Calculated properties

| Crystal | Symmetry | System | Method | Result |
|---|---|---|---|---|
| AsTeI | #11 | gap: HSE06, wavelength: 589, thickness: 500 | r²SCAN+D4 | calculated Kane energy parameter of the lowest vertical band-to-band transition 1.27 eV |
| SbOCl (antimony chloride oxide) | #14 | - | r2SCAN | calculated Kane energy parameter of the lowest vertical band-to-band transition 0.03 eV |
| Ba3Ge2O4Te3 | #160 | - | r2SCAN | calculated Kane energy parameter of the lowest vertical band-to-band transition 0.00 eV |
| CdSnSeBr2 | #63 | gap: HSE06, wavelength: 589, thickness: 500 | r2SCAN | calculated Kane energy parameter of the lowest vertical band-to-band transition 0.07 eV |
| K3Si3B2O10Cl | #1 | gap: HSE06, wavelength: 589, thickness: 500 | r2SCAN | calculated Kane energy parameter of the lowest vertical band-to-band transition 0.71 eV |
| wurtzite zinc monoxide | #186 | - | r²SCAN+rVV10 | calculated Kane energy parameter of the lowest vertical band-to-band transition 3.15 eV |
| Mg2ZnP2 | #156 | - | r2SCAN | calculated Kane energy parameter of the lowest vertical band-to-band transition 1.97 eV |
| TaNbO2Cl4 | #5 | gap: HSE06, wavelength: 378, thickness: 500 | r²SCAN+rVV10 | calculated Kane energy parameter of the lowest vertical band-to-band transition 0.01 eV |
| diboron trioxide-II | - | gap: HSE06, wavelength: 589, thickness: 500 | r2SCAN | calculated Kane energy parameter of the lowest vertical band-to-band transition 3.02 eV |
| Sn2NBr | #15 | - | r2SCAN | calculated Kane energy parameter of the lowest vertical band-to-band transition 0.09 eV; calculated absorption onset relative to the band gap 1.08 eV |
| Sr2NF (strontium nitride fluoride) | #166 | - | r2SCAN | calculated Kane energy parameter of the lowest vertical band-to-band transition 2.27 eV; calculated absorption onset relative to the band gap 0.16 eV |
| delafossite copper scandium oxide | #166 | - | r2SCAN | calculated Kane energy parameter of the lowest vertical band-to-band transition 1.90 eV |
| KBaAs | #216 | gap: HSE06, wavelength: 589, thickness: 500 | r²SCAN+rVV10 | calculated Kane energy parameter of the lowest vertical band-to-band transition 0.04 eV |
| ScGaOBr2 | #63 | - | r²SCAN+rVV10 | calculated Kane energy parameter of the lowest vertical band-to-band transition 1.50 eV |
| SrCd2O3 | R3m | - | r2SCAN | calculated Kane energy parameter of the lowest vertical band-to-band transition 2.31 eV; calculated absorption onset relative to the band gap 0.03 eV |
| ZnAl3HfN5 | #160 | - | r²SCAN+rVV10 | calculated Kane energy parameter of the lowest vertical band-to-band transition 0.23 eV |